Relaxed structures from a DFT study of the gas-phase ligand exchange ScCl3 + BBr3 → ScBrCl2 + BBr2Cl

They can include metastable forms and fragments. Learned potentials proposed many of the starting structures.

An intermediate (1 B, 3 Br, 3 Cl and 1 Sc atoms, singlet), relaxed in ωB97X-D3(BJ):
8
pbc="F F F"
Sc 0.046 -0.24 -1.323
Cl -1.691 -0.512 -2.758
Cl 1.951 -0.442 -2.523
Cl -1.792 0.116 0.666
Br -0.046 0.597 3.319
B -0.122 0.258 1.426
Br 0.821 1.728 0.305
Br 0.832 -1.505 0.888

The reactants' complex (1 B, 3 Br, 3 Cl and 1 Sc atoms, singlet), relaxed in ωB97X-D3(BJ):
8
pbc="F F F"
Sc -0.243 -0.083 -1.565
Cl -1.196 -1.757 -2.779
Cl 1.701 0.788 -2.373
Cl -1.639 1.314 -0.389
Br -0.889 0.002 3.213
B 0.322 -0.006 1.79
Br 0.355 -1.589 0.633
Br 1.589 1.332 1.47
